Simulation summary

1. an isolated pair of neutral Ca and Re atoms, lowest electronic state found, relative to the separate atoms: scalar-relativistic MP2 (remark: not checked against measurements; lacks spin-orbit coupling, which matters here) interaction potential at an internuclear distance of 1 Å 140.8 eV, interaction potential at an internuclear distance of 1.1 Å 89.01 eV, interaction potential at an internuclear distance of 1.2 Å 57.00 eV, interaction potential at an internuclear distance of 1.3 Å 36.30 eV, interaction potential at an internuclear distance of 1.4 Å 22.73 eV, interaction potential at an internuclear distance of 1.5 Å 14.14 eV
2. neon–germanium neutral-atom pair in isolation, zero of energy at infinitely separated atoms, lowest electronic state obtained: scalar-relativistic PBE0 (remark: not checked against measurements) interaction potential at an internuclear distance of 0.45 Å 875.3 eV, interaction potential at an internuclear distance of 0.5 Å 644.1 eV, interaction potential at an internuclear distance of 0.6 Å 372.3 eV, interaction potential at an internuclear distance of 0.7 Å 228.7 eV, interaction potential at an internuclear distance of 0.8 Å 137.8 eV, interaction potential at an internuclear distance of 0.9 Å 82.11 eV
3. an isolated pair of neutral Al and W atoms, lowest electronic state found, relative to the separate atoms: scalar-relativistic r2SCAN (remark: not checked against measurements; lacks spin-orbit coupling, which matters here) interaction potential at an internuclear distance of 0.9 Å 177.9 eV, interaction potential at an internuclear distance of 1 Å 114.7 eV, interaction potential at an internuclear distance of 1.1 Å 73.83 eV, interaction potential at an internuclear distance of 1.2 Å 47.42 eV, interaction potential at an internuclear distance of 1.3 Å 30.75 eV, interaction potential at an internuclear distance of 1.4 Å 20.12 eV
4. krypton–xenon neutral-atom pair in isolation, zero of energy at infinitely separated atoms, lowest electronic state obtained: scalar-relativistic PBE0 (remark: the same calculation in r2SCAN missed its lab check on noble gases' repulsion below 80 eV) interaction potential at an internuclear distance of 0.7 Å 981.4 eV, interaction potential at an internuclear distance of 0.8 Å 601.2 eV, interaction potential at an internuclear distance of 0.9 Å 384.6 eV, interaction potential at an internuclear distance of 1 Å 258.2 eV, interaction potential at an internuclear distance of 1.1 Å 179.5 eV, interaction potential at an internuclear distance of 1.2 Å 127.5 eV